[rev-vdW-DF2] OH on O-precovered Ir(111) (5.8 O/nm²), 1.03 nm² cell: shortest bond from adsorbate O to surface Ir = 1.96 Å, O-H bond length within the adsorbate = 0.98 Å